First-principles data

Task: estimate the r²SCAN+rVV10 result for InSnGeAs (space group Pmn21).
Answer: total magnetic moment per atom 0.00 Bohr magnetons per atom